Computed values

With SCAN, we obtain for PtPdGeSi (Pm) (+2.4% uniaxial strain along [100]) a density of states within about 0.2 eV of the Fermi level of 0.252 states/eV per atom, an energy relative to the unstrained cell of 3.814 meV/atom and a uniaxial stress, positive in tension of 3.573 GPa.

Calculations on ScAu2 (I4/mmm) with PBEsol yield a density of states within about 0.2 eV of the Fermi level of 0.344 states/eV per atom and a mean Fermi velocity of 5.834 10⁵ m/s.

Calculations on tetragonal Sr2NbZrO6 (P4/mmm, No. 123) with PBE yield a density of states within about 0.2 eV of the Fermi level of 0.230 states/eV per atom.

Calculations on hexagonal B2NAs (P-6m2, No. 187) (lattice fixed to that of B2NP) with rev-vdW-DF2 yield a density of states within about 0.2 eV of the Fermi level of 0.003 states/eV per atom.

Calculations on tetragonal Ni4AgZn5 (P4/mmm, No. 123) with PBE yield a density of states within about 0.2 eV of the Fermi level of 0.344 states/eV per atom.

With r2SCAN, we obtain for rhombohedral W3CP2 (R32, No. 155) a density of states within about 0.2 eV of the Fermi level of 0.396 states/eV per atom, a shear modulus (Hill average) of 156.7 GPa, a Young's modulus (Hill average) of 397.8 GPa, an elastic constant C11 of 439.2 GPa, an elastic constant C12 of 178.7 GPa and an elastic constant C13 of 203.7 GPa.

With PBEsol, we obtain for orthorhombic Co3Cu3Sn2 (Pmm2, No. 25) (under uniaxial strain of -1.5% in the [010] direction) a density of states within about 0.2 eV of the Fermi level of 0.921 states/eV per atom, a spin polarisation near the Fermi level of -42.85 %, a largest spin moment on one atom of 0.933 μB, an energy relative to the unstrained cell of 1.585 meV/atom and a uniaxial stress, positive in tension of -2.413 GPa.

Calculations on orthorhombic CdZn3 (Pmm2, No. 25) with PBEsol yield a density of states within about 0.2 eV of the Fermi level of 0.269 states/eV per atom and a mean Fermi velocity of 10.98 10⁵ m/s.